DFT results

| Crystal | System | Theory | Result |
|---|---|---|---|
| zinc-substituted bulk AlN in the graphite-like hexagonal phase (sheets held planar, 6.25% of cations substituted, compensated by removing 2.08% of the nitrogen) | stress-free, one quasi-random Al45Zn3N47 cell | r²SCAN+rVV10 | effective coordination number of Al 4.6; mean bond length of Al 1.941 Å; effective coordination number of Zn 4.2; mean bond length of Zn 2.036 Å; effective coordination number of N 4.6; mean bond length of N 1.945 Å |
| rock-salt AlN co-doped with 16.7 at.% Mg and 16.7 at.% Ti (cation basis) | stress-free, one quasi-random Al32Mg8Ti8N48 cell | r²SCAN+rVV10 | effective coordination number of Al 5.9; mean bond length of Al 2.039 Å; effective coordination number of Ti 5.8; mean bond length of Ti 2.052 Å; effective coordination number of Mg 5.9; mean bond length of Mg 2.118 Å |